Computed values

- zinc-blende CdTe [F-43m], F on Te's site, charge +1: r2SCAN (remark: such values missed their lab check, which had only other elements) initial-state ΔBE(Cd 3d) vs. defect-free crystal (single atom at r = 5.3 Å from defect center) 0.22 eV, initial-state E_B(defective) − E_B(pristine) for Te 3d, averaged over 4 atoms 5.4 Å from the defect center 0.36 eV
- gaseous GaCl(NiPr2), name: chloro(diisopropylamido)gallium: ωB97M-V//ωB97X-D3(BJ) (remark: not checked against measurements) adiabatic ionization energy 6.47 eV
- cubic copper (Cu) [Fm-3m, No. 225], bromine interstitial defect (Br_i), another low site, Br next to 7 Cu, 1.57 Å from the nearest ideal Cu site: r2SCAN d_min(Br-Cu) 2.22 Å
- reaction Mo((CH3)3CN)2(N(CH3)2)2* → Mo((CH3)3CN)2(CH3NCH2)(N(CH3)2)* + H* on Mo(110) precovered with 2.3 (CH3)3CN per nm², 1.75 nm² cell: harmonic transition-state theory on r²SCAN+rVV10//rev-vdW-DF2 (remark: the same calculation in rev-vdW-DF2 missed its lab check on clean surfaces' barriers; may be too fast, as any rise to the separated fragments isn't counted) log10 k_f(200 °C) in s⁻¹ 8.3, log10 k_f(300 °C) in s⁻¹ 9.0, log10 k_f(400 °C) in s⁻¹ 9.6
- Si dangling bond back-bonded to three O atoms near the Si(001)/SiO2 interface, model 3, 3.6 Å into the amorphous SiO2 from interface 2, total charge 0, reaction: Si-H + H2O → Si-OH + H2: r²SCAN + transition-state theory with a kT/h prefactor (remark: one path at one site in one model; not checked against measurements) log10(k_f/s⁻¹) with zero-point energy correction at 125 °C -4.3, log10(k_f/s⁻¹) with zero-point energy correction at 400 °C 3.0, log10 of the ZPE-corrected reverse rate constant in s⁻¹ at 125 °C -15.5, log10 of the ZPE-corrected reverse rate constant in s⁻¹ at 400 °C -3.7
- rearranged bare-surface C54-TiSi2(001) with 15.3 F atoms per nm² adsorbed, reaction F(g) → F(surface), 1.57 nm² cell: r²SCAN+rVV10 (remark: not checked against measurements; a rebuilt layer, which a real surface needn't reach) ΔE_r averaged over coverage from 0 to this value -5.28 eV
- monoclinic ZrO2 [P21/c], Hf on Zr's site next to Nb on Zr's site, charge -1, spin 1, about C1 symmetry: r²SCAN on HSE06 geometries integrated spin density summed over all Hf sites 0.01 electrons, integrated spin density summed over all Nb sites 1.39 electrons, integrated spin density summed over all O sites 0.42 electrons, integrated spin density summed over all Zr sites 0.18 electrons
- Fe adatom on Fe(110): RPBE nearest-neighbor Fe distance at the lowest-energy site 2.34 Å, height above the topmost atom of the clean surface at the most stable adsorption site 1.75 Å, Bader partial charge at the energetically preferred site 0.11 e, unsigned Hirshfeld spin moment of the adatom in its ground-state adsorption site 3.24 μ_B
- zinc-blende GaP [F-43m], Ga on P's site, charge 0, spin 1, about C3v symmetry: HSE06 (remark: the ground state is unsure) integrated spin density summed over all Ga sites 1.32 electrons, integrated spin density summed over all P sites 0.68 electrons
- elementary step Al(C2H5)3* → Al(C2H5)2* + C2H5* over the Al termination of RuAl(100) in the presence of preadsorbed chlorine (5.6 atoms/nm²), 1.07 nm² cell: rev-vdW-DF2 (remark: the search may have missed a lower arrangement of the layer) Al–C distance in the transition state, breaking bond 3.42 Å, imaginary frequency of the transition state (magnitude, rigid slab) 64 cm⁻¹, Bader charge on the adsorbate in the transition state (net) 0.09 e, ΔZPE‡ (forward) -0.03 eV
- amorphous In-Zn mixed oxide with a molar In-to-Zn ratio of 2:1, O atom (neighbours Zn at 1.96 Å (which has 4 O), Zn at 2.00 Å (5 O), In at 2.14 Å (4 O), In at 2.42 Å (6 O)), defect-free, quenched sample 7: r2SCAN (remark: not checked against measurements; a learned potential made the glass) ΔE_B(O 1s, initial state) with respect to the pristine-film O average 0.07 eV
- gaseous SnOBr, name: bromooxotin: binary-encounter-Bethe (BEB) theory on Hartree-Fock orbitals with an ωB97M-V threshold (remark: this method missed its lab check) total electron ionization (EI) cross-section maximum 8.93 Å²
- cluster-model (Si10, H-capped, (100)-like) edge Si(OH)F-Si bond under oxidation by H2O2 with HCl in aqueous solution, 3 further explicit waters, etchant at 1 mol/L, its parts already together, multistep oxidation: ωB97M-V/SMD//B3LYP-D4 (remark: this method missed its lab check) G_rel of the reactant complex (RC) at 25 °C, with the infinitely separated reactants set to zero 14.2 kJ/mol, G_rel of the intermediate (adduct, 25 °C, separated reactants as reference) 53.0 kJ/mol, ΔG(TS2) vs. separated reactants (Si–O forming, Si–Si and O–O breaking, 2 H transfers, 25 °C) 70.3 kJ/mol, Gibbs free energy of the product complex relative to the separated reactants at 25 °C -517.0 kJ/mol
- underdense amorphous InGaZnO4 of density 5.53 g/cm³, O atom (neighbours Ga at 1.83 Å (which has 4 O), Ga at 1.83 Å (2 O), Zn at 2.00 Å (4 O); 2.89 Å from the defect) at an O vacancy holding one H (charge 0; as H on metal; the missing O was bonded to 1 Ga and 2 Zn; nearest metals Zn at 1.6 Å, Zn at 1.8 Å, Ga at 2.2 Å, Zn at 3.3 Å and Ga at 3.3 Å): HSE06 on r²SCAN geometries (remark: a learned potential made the glass; this form is never the stable one in HSE06) atomic s spin population ρ_s in the PAW sphere 0.005 electrons, p contribution to the atom's net spin in its projector augmented-wave (PAW) sphere 0.068 electrons
- (Li, Ti)-codoped GaN in the rocksalt structure (4.17% and 8.33% of cation sites, respectively), stress-free, one quasi-random Ga42Ti4Li2N48 cell: r²SCAN+rVV10 effective coordination number (ECN) of Ga 5.9, mean bond length of gallium atoms 2.101 Å, effective coordination number (ECN) of Li 6.0, mean bond length of lithium atoms 2.212 Å, effective coordination number (ECN) of Ti 5.8, mean bond length of titanium atoms 2.076 Å
- dissociation of adsorbed RuO4 into RuO3* and O* on the Ru/Si-terminated (110) surface of CsCl-type RuSi at a Cl precoverage of 6.2 nm⁻², 0.97 nm² cell: optB88-vdW//rev-vdW-DF2 (remark: the same calculation in rev-vdW-DF2 missed its lab check on clean surfaces' barriers; the surface itself rearranges; the layer rearranges into a higher form than its reference, and a lower one may exist; the saddle has no imaginary mode on a rigid slab; the search may have missed a lower arrangement of the layer) E_a from the adsorbed reactant 0.05 eV
- cubic AlMo3 [Pm-3n, No. 223], cobalt atom occupying an aluminum lattice site (Co_Al): PBEsol on r²SCAN geometries (remark: not checked against measurements) defect formation energy of dissolved Co, chemical potentials fixed by bulk Co and bulk Al 1.45 eV
- diffusion of the pair of substitutional Sb and a vacancy on Si sites along the (211) twin boundary in C11b MoSi2: RPBE (remark: not checked against measurements) E_seg relative to the same defect in bulk MoSi2 (negative = bound) -1.46 eV
- water attack on cluster-modeled SiGe (GeH2(SiH3)-SiH3) with Ge-Si bond rupture in aqueous solution, no further explicit waters, etchant at 1 mol/L, direct path with no adduct: ωB97M-V/SMD//B3LYP-D4 (remark: this method missed its lab check) ΔE_elec of the reactant complex vs. separated reactants -9.7 kJ/mol, electronic energy of the transition state with respect to the isolated reactants, Ge-O bond forming while Ge-Si breaks with a single H transfer 187.2 kJ/mol, relative electronic energy of the product complex (separated reactants set to zero) 2.6 kJ/mol
- initially bare ZrN(100), after replacing 7.2 N per nm² by 3 F each, 0.84 nm² cell: r²SCAN+rVV10 (remark: a rebuilt layer, which a real surface needn't reach) average Bader charge, before surface modification, on surface Zr atoms that receive 1 added F 1.91 e, mean Bader charge of surface Zr bonded to 1 added F, after modification 2.06 e, average initial length of the Zr–N back bonds left unbroken by the modification, for surface Zr atoms that bond to 1 added F 2.288 Å, mean bond distance from surface Zr carrying 1 added F to its back-bonded N neighbors, intact bonds, after modification 2.267 Å
- amorphous Ga-Zn mixed oxide with a molar Ga-to-Zn ratio of 5:1, Ga atom (bonded to 5 O; to 4 O without the defect; 3.45 Å from the defect) at interstitial H (charge -1; as H on metal; nearest metals Zn at 1.6 Å, Ga at 1.8 Å, Ga at 2.7 Å, Ga at 2.8 Å and Ga at 2.8 Å): r2SCAN (remark: such values missed their lab check; a learned potential made the glass; usually not the lowest form at this charge) ⁷¹Ga QCC (C_Q) -7.6 MHz, asymmetry parameter of the nuclear quadrupole interaction 0.83
- subsurface interstitial H under the ferromagnetic Co(0001) surface, the most weakly bound atom of an adsorbed layer of 14.7 H atoms/nm² (7 per cell), with the others left on the surface, most stable site up to 2.15 Å deep: BEEF-vdW on rescaled rev-vdW-DF2 geometries (remark: the same calculation in rev-vdW-DF2 missed its lab check on pure metals) energy difference ΔE with respect to H at the surface adsorption site 0.54 eV
- a bilayer of SnSSe (Se-Sn-S from the bottom) on GaSe midway between AbbA BcA and AbbA CaB stacking, sites lettered from the bottom, anions in capitals, strained to a common lattice: optB86b-vdW (remark: not checked against measurements; sensitive to the choice of valence shells) stacking energy ΔE referenced to AbbA BcA 16.54 meV per unit cell, distance from the top atomic plane of the lower layer to the bottom atomic plane of the upper layer 3.271 Å
- cubic yttrium sesquioxide [Ia-3, No. 206], nitrogen–silicon defect pair (N_O–Si_Y), charge +3, spin 1/2, on the Y site with 6 O at a mean 2.28 Å, about C1 symmetry, nucleus: Y with 6 O at 2.17 to 2.66 Å, 3.48 Å from the atom with the most spin: r²SCAN on HSE06 geometries (remark: the isotropic part lacks core polarization) ⁸⁹Y isotropic hyperfine coupling constant -5.17 MHz, Y-89 axial HFCC b (A∥ = a_iso + 2b) -0.93 MHz
- single Si-for-Ti substitution 3.1 Å below the Si/Ti-terminated TiSi(210) surface, axes b < c < a, Si relaxes off the site: BEEF-vdW on rescaled rev-vdW-DF2 geometries (remark: the same calculation in rev-vdW-DF2 missed its lab check on pure metals; a host atom moved far off its site) substitution energy of Si for Ti relative to bulk Si and bulk Ti 3.31 eV, segregation energy relative to the equivalent site 5.1 Å below the surface (negative if this site is favored) -0.62 eV
- amorphous-phase In2O3, O atom (bonded to 4 In at 2.17 to 2.19 Å), defect-free, quenched sample 7: r2SCAN (remark: such values missed their lab check; a learned potential made the glass; the sign means little, as η is near 1) ¹⁷O C_Q 1.10 MHz, asymmetry parameter of the nuclear quadrupole interaction 0.94
- nitrogen substituting for oxygen near the interface of amorphous Al2O3 on amorphous InGaZn4O7, 0.3 Å into the amorphous Al2O3 from interface 1: HISS (remark: one site in one model; includes a wider rearrangement of the stack; an unsure charge correction; the same calculation in HSE06 missed its lab check) +5/+4 trap level above the valence band edge of amorphous InGaZn4O7 1.17 eV
- θ-TaN(0001), with a full layer of NH in the places of the next N, band of the bend of NH bonded to three Ta (the highest in wavenumber of 3 such; 3 modes per cell), 0.9 nm² cell: r²SCAN+rVV10 (remark: such values missed their lab check in r2SCAN+rVV10; an idealized termination) lowest harmonic frequency in the band 774 cm⁻¹, maximum harmonic wavenumber among the band's modes 779 cm⁻¹
- beta-gallium sesquioxide, fluorine–titanium defect pair (F_O–Ti_Ga), charge +1, spin 1/2, on the O site with 3 Ga at a mean 1.91 Å and the Ga site with 6 O at a mean 2.00 Å, about C1 symmetry, nucleus: Ga with 4 O at 1.82 to 1.87 Å, 3.39 Å from the atom with the most spin: HSE06 (remark: the isotropic part lacks core polarization) principal value of A(⁶⁹Ga) closest to zero 19.6 MHz, middle principal value of A(⁶⁹Ga) by magnitude 19.9 MHz, principal value of A(⁶⁹Ga) with the greatest magnitude 22.5 MHz
- H3PO4-mediated Ge–O cleavage of Ge(OH)3-OSiH3 in water (cluster model for the oxide of SiGe), 6 further explicit waters, etchant at 1 mol/L, associative path: PBE0-D3(BJ)/SMD//B3LYP-D4 (remark: this method missed its lab check; the change with temperature is unreliable) log10 of the Eyring rate constant per bond (s⁻¹) at 80 °C and 1 M etchant 3.5, log10 of the Eyring rate constant per bond (s⁻¹) at 160 °C and 1 M etchant 3.1
- excess Co atom in non-crystalline Ge2As3Se5, charge +2, mean over cells' lowest sites: r2SCAN (remark: this method missed its lab check; a learned potential made the glass; the guest binds to a flaw of the glass in some cells) d_NN of Co 2.34 Å
- Si–Si bond-breaking reaction in H2O solution between the NH2O⁻ anion and an edge Si(OH)F-Si unit of the H-saturated Si10 cage representing a silicon (100) facet, 3 further explicit waters, etchant at 1 mol/L, associative path: ωB97M-V/SMD//B3LYP-D4 (remark: this method missed its lab check) gas-phase electronic component of the free-energy barrier at 25 °C 28.8 kJ/mol, continuum solvation contribution to ΔG‡ at 25 °C 0.0 kJ/mol, zero-point energy contribution to the Gibbs free energy of activation at 25 °C -9.2 kJ/mol, thermal enthalpy part of the Gibbs energy barrier at 25 °C -2.6 kJ/mol, entropy correction (-TΔS) to the Gibbs activation energy at 25 °C 6.0 kJ/mol